In the lab, Ca2ThSi8O20 (I422) shows a refractive index of 1.58 (ekanite, single crystal, at 589 nm, in the basal plane, natural crystalline, non-metamict). According to r2SCAN shifted to the HSE06 gap, Ca₂ThSi₈O₂₀ [I422] has a static refractive index n(0) of 1.59, an ε_inf of 2.53, a refractive index at 589 nm of 1.60, a long-wavelength refractive-index anisotropy of 0.004, a Δn(589 nm) of 0.005 and an Abbe number of 73.
According to r2SCAN+rVV10 shifted to the HSE06 gap, BaCa₂PuCl₈ [P2/m] has a static refractive index n(0) of 1.79, an ε_inf of 3.21, a refractive index at 589 nm of 1.81, a long-wavelength refractive-index anisotropy of 0.150, a Δn(589 nm) of 0.064 and a direct optical absorption onset E_onset at 1 μm⁻¹ of 1.69 eV.
At the r2SCAN+rVV10 shifted to the HSE06 gap level, Cs₂LiCmCl₆ [Fm3̄m] shows a static refractive index n(0) of 1.71, an ε_inf of 2.92, a refractive index at 589 nm of 1.73, an Abbe number of 50, a direct optical absorption onset E_onset at 1 μm⁻¹ of 6.25 eV and a theoretical absorption edge offset above E_g of 0.16 eV.
According to r2SCAN shifted to the HSE06 gap, Ag₂Cr₃NbS₈ [P2/m] has a static refractive index n(0) of 3.44, an ε_inf of 11.9, a refractive index at 589 nm of 3.34, a long-wavelength refractive-index anisotropy of 0.479, a Δn(589 nm) of 0.213 and a direct optical absorption onset E_onset at 1 μm⁻¹ of 1.07 eV.
At the r2SCAN shifted to the HSE06 gap level, Ba2LaPaO6 [P21/c] shows a static refractive index n(0) of 1.93, an ε_inf of 3.73, a refractive index at 589 nm of 1.96, a long-wavelength refractive-index anisotropy of 0.018, a Δn(589 nm) of 0.019 and an Abbe number of 44.
According to r2SCAN+rVV10 shifted to the HSE06 gap, C₇H₅Br₂NS [P2₁/c] has a static refractive index n(0) of 1.90, an ε_inf of 3.60, a refractive index at 589 nm of 1.97, a long-wavelength refractive-index anisotropy of 0.299, a Δn(589 nm) of 0.365 and an Abbe number of 17.
According to r2SCAN+rVV10 shifted to the HSE06 gap, C8H2CdCl2O4 [P21/c] has a static refractive index n(0) of 1.86, an ε_inf of 3.47, a refractive index at 589 nm of 1.92, a long-wavelength refractive-index anisotropy of 0.414, a Δn(589 nm) of 0.475 and an Abbe number of 18.
At the r2SCAN shifted to the HSE06 gap level, RbCdZrF₇ [Cmcm] shows a static refractive index n(0) of 1.49, an ε_inf of 2.22, a refractive index at 589 nm of 1.50, a long-wavelength refractive-index anisotropy of 0.010, a Δn(589 nm) of 0.010 and an Abbe number of 81.
At the r2SCAN+U shifted to the HSE06 gap level, InVO(PO4) [P-1] shows a static refractive index n(0) of 1.98, an ε_inf of 3.94, a refractive index at 589 nm of 2.05, a long-wavelength refractive-index anisotropy of 0.087, a Δn(589 nm) of 0.126 and an Abbe number of 17.
According to r2SCAN shifted to the HSE06 gap, Li₄P₂S₆ [P3̄m1] has a static refractive index n(0) of 2.27, an ε_inf of 5.15, a refractive index at 589 nm of 2.36, a long-wavelength refractive-index anisotropy of 0.228, a Δn(589 nm) of 0.254 and an Abbe number of 20.
According to r2SCAN+U shifted to the HSE06 gap, CsMoF₄ [P2₁/c] has a static refractive index n(0) of 1.60, an ε_inf of 2.56, a refractive index at 589 nm of 1.62, a long-wavelength refractive-index anisotropy of 0.019, a Δn(589 nm) of 0.018 and an Abbe number of 51.
At the r2SCAN shifted to the HSE06 gap with spin–orbit coupling level, Na₂BiAuCl₆ [P1] shows a static refractive index n(0) of 1.93, an ε_inf of 3.71, a refractive index at 589 nm of 2.00, a long-wavelength refractive-index anisotropy of 0.110, a Δn(589 nm) of 0.124 and an Abbe number of 15.
At the r2SCAN shifted to the HSE06 gap level, LiNbRhIn [F4̄3m] shows a static refractive index n(0) of 4.77, an ε_inf of 22.7, a refractive index at 589 nm of 7.17, a direct optical absorption onset E_onset at 1 μm⁻¹ of 1.47 eV, a theoretical absorption edge offset above E_g of 0.37 eV and a direct optical absorption onset E_onset at 10 μm⁻¹ of 1.73 eV.
At the r2SCAN+rVV10 shifted to the HSE06 gap level, TlGaOS [Pca2₁] shows a static refractive index n(0) of 2.53, an ε_inf of 6.39, a refractive index at 589 nm of 2.78, a long-wavelength refractive-index anisotropy of 0.109, a Δn(589 nm) of 0.151 and a direct optical absorption onset E_onset at 1 μm⁻¹ of 2.87 eV.
At the r2SCAN+rVV10 shifted to the HSE06 gap level, β-GeBr₄ shows a static refractive index n(0) of 1.87, an ε_inf of 3.50, a refractive index at 589 nm of 1.92, a long-wavelength refractive-index anisotropy of 0.009, a Δn(589 nm) of 0.010 and an Abbe number of 24.
According to r2SCAN shifted to the HSE06 gap with spin–orbit coupling, Na₂SrPbF₆ [R3] has a static refractive index n(0) of 1.55, an ε_inf of 2.41, a refractive index at 589 nm of 1.57, a long-wavelength refractive-index anisotropy of 0.007, a Δn(589 nm) of 0.007 and an Abbe number of 41.
At the r2SCAN+rVV10 shifted to the HSE06 gap level, ZnPuCl₆ [P3̄1m] shows a static refractive index n(0) of 1.86, an ε_inf of 3.46, a refractive index at 589 nm of 1.91, a long-wavelength refractive-index anisotropy of 0.147, a Δn(589 nm) of 0.178 and a direct optical absorption onset E_onset at 1 μm⁻¹ of 2.71 eV.
According to r2SCAN shifted to the HSE06 gap, RbPuMo2O8 [P-3m1] has a static refractive index n(0) of 1.86, an ε_inf of 3.45, a refractive index at 589 nm of 1.95, a long-wavelength refractive-index anisotropy of 0.001, a Δn(589 nm) of 0.042 and a direct optical absorption onset E_onset at 1 μm⁻¹ of 2.71 eV.
According to r2SCAN shifted to the HSE06 gap, Ba₂Cu₂Cd₂S₅ [C2/m] has a static refractive index n(0) of 2.42, an ε_inf of 5.87, a refractive index at 589 nm of 2.61, a long-wavelength refractive-index anisotropy of 0.106, a Δn(589 nm) of 0.187 and a direct optical absorption onset E_onset at 1 μm⁻¹ of 2.33 eV.
According to r2SCAN+rVV10 shifted to the HSE06 gap, Au3Sb2F18 [P21/c] has a static refractive index n(0) of 1.69, an ε_inf of 2.86, a refractive index at 589 nm of 1.76, a long-wavelength refractive-index anisotropy of 0.183, a Δn(589 nm) of 0.242 and a direct optical absorption onset E_onset at 1 μm⁻¹ of 2.69 eV.
At the r2SCAN+rVV10 shifted to the HSE06 gap level, C₁₅H₁₃NO₅ [P1] shows a static refractive index n(0) of 1.79, an ε_inf of 3.20, a refractive index at 589 nm of 1.84, a long-wavelength refractive-index anisotropy of 0.280, a Δn(589 nm) of 0.332 and an Abbe number of 18.
According to r2SCAN shifted to the HSE06 gap, BaEuF5 [C2/c] has a static refractive index n(0) of 1.50, an ε_inf of 2.26, a refractive index at 589 nm of 1.51, a long-wavelength refractive-index anisotropy of 0.018, a Δn(589 nm) of 0.019 and an Abbe number of 110.
According to r2SCAN shifted to the HSE06 gap, Ra₂NdCu₂NbO₈ [P4/mmm] has a static refractive index n(0) of 2.29, an ε_inf of 5.23, a refractive index at 589 nm of 2.46, a long-wavelength refractive-index anisotropy of 0.293, a Δn(589 nm) of 0.452 and a direct optical absorption onset E_onset at 1 μm⁻¹ of 3.00 eV.
At the r2SCAN+rVV10 shifted to the HSE06 gap level, Ba5As2OSe [Cmc21] shows a static refractive index n(0) of 2.64, an ε_inf of 6.97, a refractive index at 589 nm of 3.09, a long-wavelength refractive-index anisotropy of 0.057, a Δn(589 nm) of 0.242 and a direct optical absorption onset E_onset at 1 μm⁻¹ of 1.21 eV.